Computed values

RuSbO4 [I41md] / r2SCAN and HSE06 / elastic constant (C11): 471 GPa / elastic constant (C12): 23.9 GPa / elastic constant (C13): 151 GPa / elastic constant (C33): 498 GPa / elastic constant (C44): 99.9 GPa / elastic constant (C66): 34.7 GPa